Crystal & System & Functional & Remark & Result \\
\hline
anatase cell of 8 TiO$_2$ units with yttrium replacing 2 of the titanium atoms and 2 Li in the interstices & lowest arrangement found, stress-free, space group P-1 & r2SCAN+rVV10 & not checked against measurements; the anatase cell is partly reconstructed & shortest lattice constant 3.686 Å; middle lattice constant 3.820 Å; longest lattice constant 10.829 Å; volume per formula unit 37.70 Å³; largest displacement from an ideal site 1.01 Å \\
SiH$_3$N(C(CH$_3$)(NCH(CH$_3$)$_2$))(CH(CH$_3$)$_2$) adsorbed on the (110) surface of CoSi$_2$ terminated by both Co and Si & - & RPBE//rev-vdW-DF2 & the same calculation in rev-vdW-DF2 missed its lab check; some starts fell apart, so it may be short-lived & adsorption energy (negative if bound) 0.71 eV; formation energy (against CH4(g), NH3(g), SiH4(g) and H2(g)) 9.02 eV \\
beta-SiC & point defect Zn$_{Si}$ & hybrid DFT (HSE06) & a charge may not be stable & transition level above valence band (+1/0) 0.27 eV; transition level below conduction band (+1/0) 1.95 eV; transition level above valence band (0/-1) 0.79 eV; transition level below conduction band (0/-1) 1.44 eV; transition level above valence band (-1/-2) 1.34 eV; transition level below conduction band (-1/-2) 0.89 eV \\
In-Ga-Zn oxide (amorphous, 5:1:6 metal atomic ratio) & 30 In atoms, defect-free, quenched sample 3 & LAK on r2SCAN geometries & such values missed their lab check, which had only other elements; a learned potential made the glass & mean size of the quadrupole coupling C_Q of ¹¹⁵In (over all) 218 MHz; mean size of the quadrupole coupling C_Q of ¹¹⁵In (over the 3 bonded to 4 O) 373 MHz; mean size of the quadrupole coupling C_Q of ¹¹⁵In (over the 13 bonded to 5 O) 209 MHz; mean size of the quadrupole coupling C_Q of ¹¹⁵In (over the 14 bonded to 6 O) 193 MHz \\
aqueous cleavage of the Si-O bond of Si(OH)3-OAl(OH)3⁻ (a cluster model of a silicate of Al) by water (helped by H3PO4) & 3 further explicit waters, etchant at 1 mol/L, associative path & ωB97M-V/C-PCM//B3LYP-D4 & this method missed its lab check; in ωB97M-V/SMD it lies below a neighboring minimum, so is no barrier from that side; includes the metal's uptake of water; the metal may hold too few waters; forms with a further bridge, which can be much lower, were left out & Gibbs energy of the second transition state relative to the separated reactants (H transfer, 25 °C) 47.6 kJ/mol \\
Cu & vacancy-assisted diffusion of substitutional Ni on Cu sites, path: the lowest for long-range travel & DFT (r2SCAN) & - & migration barrier 1.14 eV \\
Cu(iPr-amd) adsorbed on Al-terminated θ-CuAl2(001) precovered with 6.6 CH3 per nm² & 1.83 nm² cell, iPr-amd: N,N'-diisopropylacetamidinate & rev-vdW-DF2 & the surface itself rearranges; the layer rearranges into a higher form than its reference, and a lower one may exist & net Bader charge on the adsorbate -1.07 e; work function change on adsorption -0.52 eV; highest harmonic wavenumber of the adsorbate 3150 cm-1 \\
a-Al$_2$O$_3$/a-InGaZnO$_4$ stack & O atom (bonded to 1 Ga at 1.92 Å, 1 Zn at 2.10 Å and 2 In at 2.15 to 2.29 Å; 6.9 Å into the amorphous InGaZnO4 from the interface) in a stack & HSE06 ΔSCF & atoms' shifts narrowly missed their lab check; one small model of the interface & core-level O 1s binding-energy shift (relative to the mean line inside the amorphous InGaZnO4) -0.06 eV \\